Within HSE, In on Al's site near the interface of amorphous Al2O3 on bixbyite In2O3(001) (1.4 Å into the amorphous Al2O3 from interface 1, at a site bonded to 4 O) (remark: one site in one model; shallow levels aren't counted) is found to have a stable net charge for EF anywhere between Ev and Ec of bixbyite In₂O₃ of 0.00 e.